Calculated properties

ZrSn7O16 (Immm)
functional: HSE06
remark: without LO-TO splitting
highest optical phonon frequency at Γ: 782 cm^-1

orthorhombic ordered Mg0.75Zn0.25S (Pmn21), wavelength: 355, thickness: 2000, diameter: 50, bias: 3, gap: HSE06, bands: semilocal
functional: AMSET (on r²SCAN's bands)
μn (photodiode): 154.6 cm² V⁻¹ s⁻¹
photodiode hole mobility μh: 10.0 cm² V⁻¹ s⁻¹

cubic Ac-Hg-In compound AcHg2In (Fm-3m)
functional: r²SCAN+rVV10
magnetic moment per atom: 0.00 μ_B/atom

monoclinic ordered In0.125Al0.875N (Cm)
functional: G₀W₀@r²SCAN
Nv*K* (holes, G_0W_0): 1.4
G0W0 hole effective mass along the lightest direction: 1.29 m_0
G₀W₀ quasiparticle hole mass in the direction of largest mass: 3.29 m_0
assured hole Fermi-surface complexity factor Nv*K* at the G₀W₀ level: 1.4
assured hole density-of-states effective mass (G0W0): 2.63 m_0

cubic aluminum monophosphide
functional: r²SCAN
magnetic moment per atom: 0.00 μ_B/atom

TaVC (P3m1)
functional: r²SCAN
mean atomic volume: 12.4 Å^3/atom

InMo4O6 (P4/mbm)
functional: r²SCAN+U
maximum local moment m_max: 1.33 μB
magnetic polarization J: 0.00 T
Fermi-level spin polarization magnitude: 0.00 %

monoclinic strontium manganese bromide SrMn5Br12 (C2/m)
functional: r²SCAN+U+rVV10
crystal density: 4.30 g/cm^3
decomposition energy ΔEd (compound minus competing phases): 28 meV atom⁻¹

orthorhombic RbGe3As3 (Pnma)
functional: r²SCAN
elastic shear modulus: 12 GPa
elastic modulus (E): 28 GPa

rhombohedral lanthanum yttriate (R3c)
functional: r²SCAN
mean atomic volume: 15.7 Å^3/atom

cubic cesium gold telluride CsAu3Te3 (Pm-3n), (110) slab
functional: r²SCAN+rVV10
γ_surf: 0.35 J/m²

orthorhombic Ag2GeSe2S (Cmc21)
functional: AMSET without the carriers' screening of phonons (r²SCAN's bands fitted to HSE06's, with spin-orbit coupling)
hole mobility at 600 K (AMSET): 9 cm² V⁻¹ s⁻¹
AMSET power factor S²σ at optimal hole doping at 600 K: 6.5 μW/(cm K²)
Seebeck coefficient calculated with AMSET at 600 K and a hole concentration of 10¹⁹ cm⁻³: 411 μV K⁻¹
figure of merit zT at 600 K and optimal hole doping, using an assumed value of κl: 0.32
hole mobility μh at 600 K along the second-highest-mobility axis (AMSET): 7 cm² V⁻¹ s⁻¹
Fröhlich scattering rate for holes in the pristine material at 600 K: 153.5 per ps